Task: estimate the DD-RSH-CAM result for Sb on Si's site in α-quartz SiO2 (P3221).
Answer: minimum Sb–O interatomic distance in charge state +1 1.81 Å, off-center distance of the Sb dopant, charge state +1 0.08 Å, minimum Sb–O interatomic distance in charge state 0 1.87 Å, off-center distance of the Sb dopant, charge state 0 0.30 Å, minimum Sb–O interatomic distance in charge state -1 1.96 Å and off-center distance of the Sb dopant, charge state -1 0.68 Å

Q: What does HSE06 give for Sb on Zr's site in HfZrO4 (P21) (an ordered alloy)?
A: The minimum Sb–O interatomic distance in charge state +1 is 1.94 Å, the off-center distance of the Sb dopant, charge state +1 is 0.19 Å, the minimum Sb–O interatomic distance in charge state -1 is 2.09 Å and the off-center distance of the Sb dopant, charge state -1 is 0.17 Å.

Task: estimate the r2SCAN result for a substitutional Sb impurity at the Ba site in tetragonal perovskite barium titanate (remark: the perfect host is probably unstable at 0 K).
Answer: minimum Sb–O interatomic distance in charge state +3 1.98 Å, off-center distance of the Sb dopant, charge state +3 0.95 Å, minimum Sb–O interatomic distance in charge state +1 2.12 Å and off-center distance of the Sb dopant, charge state +1 0.74 Å